{"formula": "Tl5F3Br2", "sg": "C2/m, no. 12", "xc": "PET-MAD-S 1.6 (machine-learned potential)", "volume per atom [Å³/atom]": 28.8}